DFT results

isolated neutral N–I diatomic system, zero of energy at infinitely separated atoms, lowest electronic state obtained | scalar-relativistic CCSD(T) (remark: not checked against measurements) | two-body interaction energy at 0.2 Å separation: 6940.8 eV | two-body interaction energy at 0.25 Å separation: 4290.5 eV | two-body interaction energy at 0.3 Å separation: 2825.6 eV | two-body interaction energy at 0.45 Å separation: 1052.8 eV | two-body interaction energy at 0.5 Å separation: 782.2 eV | two-body interaction energy at 0.6 Å separation: 446.1 eV
isolated neutral N–S diatomic system, zero of energy at infinitely separated atoms, lowest electronic state obtained | scalar-relativistic Hartree-Fock (remark: not checked against measurements) | two-body interaction energy at 0.1 Å separation: 8471.9 eV | two-body interaction energy at 0.125 Å separation: 5958.3 eV | two-body interaction energy at 0.15 Å separation: 4415.5 eV | two-body interaction energy at 0.2 Å separation: 2672.0 eV | two-body interaction energy at 0.25 Å separation: 1722.1 eV | two-body interaction energy at 0.3 Å separation: 1148.8 eV
isolated neutral Ba–Lu diatomic system, zero of energy at infinitely separated atoms, lowest electronic state obtained | scalar-relativistic Hartree-Fock (remark: not checked against measurements) | two-body interaction energy at 1.5 Å separation: 47.72 eV | two-body interaction energy at 1.6 Å separation: 34.43 eV | two-body interaction energy at 1.8 Å separation: 18.07 eV | two-body interaction energy at 2 Å separation: 9.535 eV | two-body interaction energy at 2.2 Å separation: 5.089 eV | two-body interaction energy at 2.4 Å separation: 2.739 eV
isolated neutral He–As diatomic system, zero of energy at infinitely separated atoms, lowest electronic state obtained | scalar-relativistic CCSD(T) (remark: not checked against measurements) | two-body interaction energy at 0.7 Å separation: 57.00 eV | two-body interaction energy at 0.8 Å separation: 34.55 eV | two-body interaction energy at 0.9 Å separation: 21.35 eV | two-body interaction energy at 1 Å separation: 13.57 eV | two-body interaction energy at 1.1 Å separation: 8.965 eV | two-body interaction energy at 1.2 Å separation: 6.218 eV
isolated neutral Be–Ta diatomic system, zero of energy at infinitely separated atoms, lowest electronic state obtained | scalar-relativistic PBE0 (remark: not checked against measurements; lacks spin-orbit coupling, which matters here) | two-body interaction energy at 1.3 Å separation: 9.799 eV | two-body interaction energy at 1.4 Å separation: 6.451 eV | two-body interaction energy at 1.5 Å separation: 4.190 eV | two-body interaction energy at 1.6 Å separation: 2.661 eV | two-body interaction energy at 1.8 Å separation: 0.687 eV | two-body interaction energy at 2 Å separation: -0.706 eV
isolated neutral As–La diatomic system, zero of energy at infinitely separated atoms, lowest electronic state obtained | scalar-relativistic ωB97M-V (remark: not checked against measurements) | two-body interaction energy at 0.3 Å separation: 10814.6 eV | two-body interaction energy at 0.35 Å separation: 7342.0 eV | two-body interaction energy at 0.4 Å separation: 5049.0 eV | two-body interaction energy at 0.45 Å separation: 3553.4 eV | two-body interaction energy at 0.5 Å separation: 2590.4 eV | two-body interaction energy at 0.6 Å separation: 1475.4 eV
isolated neutral Cl–Ga diatomic system, zero of energy at infinitely separated atoms, lowest electronic state obtained | scalar-relativistic LDA (remark: not checked against measurements) | two-body interaction energy at 1.1 Å separation: 48.26 eV | two-body interaction energy at 1.2 Å separation: 29.86 eV | two-body interaction energy at 1.3 Å separation: 17.37 eV | two-body interaction energy at 1.4 Å separation: 8.984 eV | two-body interaction energy at 1.5 Å separation: 3.434 eV | two-body interaction energy at 1.6 Å separation: -0.182 eV
an isolated pair of neutral Na and Ca atoms, lowest electronic state found, relative to the separate atoms | scalar-relativistic ωB97M-V (remark: not checked against measurements) | two-body interaction energy at 1.5 Å separation: 11.25 eV | two-body interaction energy at 1.6 Å separation: 8.297 eV | two-body interaction energy at 1.8 Å separation: 4.928 eV | two-body interaction energy at 2 Å separation: 3.246 eV | two-body interaction energy at 2.2 Å separation: 2.184 eV | two-body interaction energy at 2.4 Å separation: 1.327 eV
isolated neutral Mg–Br diatomic system, zero of energy at infinitely separated atoms, lowest electronic state obtained | scalar-relativistic CCSD(T) (remark: not checked against measurements; the basis may hold a barely bound electron too tightly) | two-body interaction energy at 0.6 Å separation: 507.8 eV
isolated neutral Ne–In diatomic system, zero of energy at infinitely separated atoms, lowest electronic state obtained | scalar-relativistic MP2 (remark: not checked against measurements) | two-body interaction energy at 1.1 Å separation: 56.14 eV | two-body interaction energy at 1.2 Å separation: 35.46 eV | two-body interaction energy at 1.3 Å separation: 22.54 eV | two-body interaction energy at 1.4 Å separation: 14.49 eV | two-body interaction energy at 1.5 Å separation: 9.461 eV | two-body interaction energy at 1.6 Å separation: 6.280 eV
isolated neutral Cu–Ta diatomic system, zero of energy at infinitely separated atoms, lowest electronic state obtained | scalar-relativistic PBE0 (remark: not checked against measurements; lacks spin-orbit coupling, which matters here) | two-body interaction energy at 1.6 Å separation: 7.439 eV | two-body interaction energy at 1.8 Å separation: 1.950 eV | two-body interaction energy at 2 Å separation: -0.440 eV | two-body interaction energy at 2.2 Å separation: -1.421 eV
isolated neutral S–Zr diatomic system, zero of energy at infinitely separated atoms, lowest electronic state obtained | scalar-relativistic MP2 (remark: not checked against measurements) | two-body interaction energy at 0.5 Å separation: 1213.9 eV | two-body interaction energy at 0.6 Å separation: 691.6 eV | two-body interaction energy at 0.7 Å separation: 429.1 eV | two-body interaction energy at 0.8 Å separation: 278.2 eV | two-body interaction energy at 0.9 Å separation: 181.2 eV | two-body interaction energy at 1 Å separation: 117.0 eV